Calculations on Tl2Se5 (C2/m, No. 12) with GLLB-SC yield a calculated smallest direct gap of 1.036 eV.